Simulation summary

BaMgAu (P-6m2, No. 187) by hybrid DFT (HSE06) => DOS within ~0.4 eV of EF 0.654 states/eV per atom
ZrS2 (Fd-3m), (001) surface, 7.7 Å film by DFT (LDA) (remark: doubtful: it includes the strain energy of another functional's geometry) => surface energy 0.67 J/m2
Ta3In (Pm-3n, No. 223), neutral indium on the tantalum site (In(Ta)), 32 atoms per supercell by hybrid DFT (HSE06) => DOS within ~0.4 eV of EF 0.810 states/eV per atom
NbPt9Zn2 (P4/mmm, No. 123), neutral platinum monovacancy (V(Pt)) (site 2 of 4), 24 atoms per supercell by hybrid DFT (HSE06) => DOS within ~0.4 eV of EF 0.472 states/eV per atom
ZnAlPS, (11-20)-oriented film, about 13 Å thick, orientation given in the ordered crystal's axes, with arsenic in place of the outermost phosphorus by optB86b-vdW => ionisation energy 5.89 eV
CuZn2Al, (100)-oriented film, about 9 Å thick, orientation given in the ordered crystal's axes, with gold in place of the outermost aluminum by hybrid DFT (HSE06) => electron work function 4.71 eV
Mn3Ir5 (Cmmm, No. 65), copper atom occupying a manganese lattice site (Cu(Mn)) (next to 10 Ir and 2 Mn), sublattice concentration 1/12 by DFT (r2SCAN) => ΔE_sub 1.22 eV
BaZn2Al (R-3m), (11-20) surface, 8.8 Å film by HSE12s => calculated electronic band gap 0.00 eV
As8Te3 (C2/m, No. 12), neutral arsenic monovacancy (V(As)) (site 4 of 4), 33 atoms per supercell by rev-vdW-DF2 (remark: doubtful: the average over energy may be far from the value at the Fermi level itself, and can even change the other way) => DOS within ~0.4 eV of EF 0.316 states/eV per atom
CaNiAgGe (P4/nmm, No. 129), silicon atom occupying a germanium lattice site (Si(Ge)), sublattice concentration 1/8 by GAM (remark: doubtful: it includes the strain energy of another functional's geometry) => ΔE_sub -0.26 eV
Ta4InC2As (P-6m2), neutral As vacancy, 32-atom cell by r2SCAN+SOC => DOS within ~0.4 eV of EF 0.381 states/eV per atom
orthorhombic ZnSiN2, nickel atom occupying a zinc lattice site (Ni(Zn)), sublattice concentration 1/8 by r2SCAN+rVV10 => net spin magnetisation per cell 2 Bohr magnetons, highest spin moment of any atom 1.551 Bohr magnetons
Mg2Ga9Al (P4/mmm), Zn substituting for Ga (site 1 of 4), 1 in 18 by DFT (LDA) => DOS within ~0.4 eV of EF 0.361 states/eV per atom
KLi2Au3P2 (R-3m, No. 166) by SevenNet-0+D3(BJ) (machine-learned potential) (remark: doubtful: the cell is unstable against strain in DFT) => G_VRH 11.85 GPa, modulus of elasticity (Hill average) 32.60 GPa, stiffness matrix element C11 52.97 GPa, stiffness matrix element C12 42.30 GPa, stiffness matrix element C13 28.65 GPa, stiffness matrix element C33 88.51 GPa
Ruddlesden–Popper Sr3Ti2O7 (I4/mmm), Hf substituting for Sr (9-fold site), 16.7% Hf by MS1 (remark: doubtful: the moment doesn't fit the electron count, so bands are partly filled on this k-mesh) => net spin magnetisation per cell 1.874 Bohr magnetons, highest spin moment of any atom 0.650 Bohr magnetons
TiAg2Al (P4/mmm, No. 123) by hybrid DFT (HSE06) (remark: doubtful: it includes the strain energy of another functional's geometry) => ΔHf -0.03 eV atom⁻¹
BaMnCoP2 (I-4m2, No. 119), (100) facet, 5.7 Å thick film by PET-OMat-S (machine-learned potential) => surface energy 1.18 J/m2
TiTa2Mo6 (P-31m) by TM => calculated electronic band gap 0.00 eV
LaCN2F (Cmcm), (100) surface, 3.8 Å film by DFT (LDA) (remark: doubtful: it includes the strain energy of another functional's geometry) => surface energy 0.62 J/m2
Ca3RhCu (Pmmn, No. 59), (001) facet, 6.5 Å thick film by optB88-vdW => electron work function 3.50 eV
BeZnS2 (Cm, No. 8) by hybrid DFT (HSE06) => V/N 16.9 Å^3/atom
Ta2Co (I4/mcm, No. 140), (100) facet, 9.1 Å thick film by DFT (PBEsol) => DOS within ~0.2 eV of EF 1.064 states/eV per atom
Pd2AgSe4 (Fd-3m, No. 227), neutral silver on the palladium site (Ag(Pd)), 56 atoms per supercell by hybrid DFT (HSE06) => DOS within ~0.4 eV of EF 0.389 states/eV per atom
Nb2V3Fe (R-3m), Mo substituting for Fe, 1 in 4 by DFT (r2SCAN) => ΔE_sub -0.33 eV